First-principles data

[PBE] CdTiSi₂O₇ (space group C2): D_calc = 4.208 g/cm^3, mean NN distance = 1.718 Å, unit cell dimension a = 6.783 Å, lattice parameter b = 8.360 Å, c = 4.681 Å, conventional unit cell angle β = 102.4 degrees